First-principles data

Within GGA-PBE, ordered CdS₀.₂Te₀.₈(112̄0) [R3m] (slab thickness = 6.9 Å) is found to have an IP of 5.41 eV.
Within PET-OMat-S (machine-learned potential), PtAl [P4/mmm] is found to have an atomic volume of 14.8 Å³ per atom.
A neutral missing tantalum atom in Ta₃Ni₂Si [Fd3̄m] (24 atoms per supercell, pure elements as reference) was studied in MACE-MPA-0 (machine-learned potential), where its formation energy E_f equals 2.63 eV.
Within GGA-PBE, a neutral N vacancy (next to 4 Hf and 2 Ti) in Hf3TiN4 [Pm-3m] (32-atom cell, from the pure elements) is found to have a formation energy E_f of 3.02 eV.
The (110) surface of MgO [Fm-3m] (6.0 Å film) was studied in MACE-MPA-0 (machine-learned potential), where its surface formation energy equals 2.02 J/m^2. Experiment gives MgO (Fm-3m) a mean surface energy of 1.2 J/m² (298 K).
Within DFT-LDA, wurtzite CdTe(112̄0) [P6₃mc] (slab thickness = 4.6 Å) (remark: doubtful: it includes the strain energy of another functional's geometry) is found to have a surface formation energy of 0.28 J/m^2.
Within GGA-PBEsol, hcp La(101̄0) [P6₃/mmc] (slab thickness = 12.7 Å) is found to have a mean density of states in a window of roughly ±0.2 eV centred on EF of 1.839 states/eV per atom.
CdZnSiO₄ [I2₁2₁2₁] was studied in GGA-PBEsol, where its conduction-band effective mass equals 0.31 mₑ.
Selenium incorporated on the nitrogen sublattice (site 1 of 2) in Hf₃CN₂ [P6₃22] (8.33% Se doping) was studied in r²SCAN, where its unit cell dimension a equals 5.539 Å, its cell length c equals 5.531 Å, its ⟨dNN⟩ (dopant site, 6-fold coordination) equals 2.492 Å and its volume change per atom equals 3.521 %.
GeSi₂N₄ [Pm] was studied in HSE06@PBE, where its calculated largest Eg near the Fermi energy equals 5.213 eV and its calculated energy gap between occupied and unoccupied states equals 5.213 eV.
Within GGA-PBEsol, a film with its surfaces parallel to the (010) planes of PtGe₂ (ca. 12 Å thick, outermost germanium exchanged for titanium) is found to have a mean distance to the closest neighbouring atom of 2.470 Å, a thickness t measured between outermost atomic centres of 11.10 Å and a nearest-neighbour separation between a substitutional atom and the host film of 2.459 Å.
YScInN₃(010) [Imm2] (slab thickness = 9.5 Å) was studied in GGA-PBE, where its IP equals 3.88 eV.
Within GGA-PBE, Ge substituting for N in ScInN2 [R-3m] (under +1.2% of biaxial strain in the (0001) plane ({111} on the underlying cubic axes), 1 in 14) (remark: doubtful: it includes the strain energy of another functional's geometry) is found to have an energy of substitution of 5.61 eV.
Within r2SCAN+D3(BJ), a neutral Th-on-Rh antisite in ThRh3 [Pm-3m] (32-atom cell) is found to have a mean density of states in a window of roughly ±0.4 eV centred on EF of 0.762 states/eV per atom.
Within PBE+D3(BJ), bismuth incorporated on the tellurium sublattice in ordered In₀.₂₅Ga₀.₇₅Te₀.₂₅Se₀.₇₅ [P3m1] (sublattice concentration 1/4) is found to have a unit cell dimension a of 3.861 Å, a cell length c of 16.58 Å, a ⟨dNN⟩ (dopant site, 3-fold coordination) of 2.936 Å and a volume change per atom of -0.992 %.
A two-dimensional (2D) nanosheet of Si₃AsP₂ was studied in DFT-LDA, where its mixing energy relative to isostructural SiP and SiAs sheets equals 4.179 meV/atom.
SrYCoO₄(100) [I4mm] (slab thickness = 9.2 Å) was studied in r2SCAN+rVV10, where its mean density of states in a window of roughly ±0.2 eV centred on EF equals 0.215 states/eV per atom.
Within MACE-MPA-0+D3(BJ) (machine-learned potential), Zn3Tl3AlGa2O12 [Cm] is found to have an atomic volume of 12.4 Å³ per atom.
A neutral aluminum self-interstitial in ordered In₀.₄Ga₀.₂Al₀.₄P [Cm] (30 atoms per supercell, pure elements as reference) was studied in SCAN (remark: doubtful: it includes the strain energy of another functional's geometry), where its formation energy E_f equals 3.00 eV.
Within PW91, bcc Nb(311) (slab thickness = 4.0 Å) is found to have a calculated energy gap of 0.00 eV. When bulk Nb (Im-3m) is measured, the band gap is 0 eV (a metal, no gap).
Within GGA-PBE, Zr₄CAs₄(100) [I4/mmm] (slab thickness = 4.6 Å) is found to have an IP of 4.34 eV.
Within GGA-PBE, arsenic incorporated on the germanium sublattice in WGeSi [C2/m] (sublattice concentration 1/12) is found to have a mean density of states in a window of roughly ±0.4 eV centred on EF of 0.210 states/eV per atom.
A two-dimensional (2D) nanosheet of trigonal GeSb₂Te₄ (layer number N = 1) was studied in r²SCAN, where its E_vac − E_CBM equals 4.14 eV.
A neutral missing selenium atom (site 2 of 4) in TaW₃Se₈ [P6̄m2] (36 atoms per supercell, pure elements as reference) was studied in PBE+D3(BJ), where its formation energy E_f equals 3.36 eV.